Computed values

TaAu, thin film exposing the (101) face, t_film ≈ 12 Å, surface ∥ parent {111}_cubic / DFT-r2SCAN / WF: 4.71 eV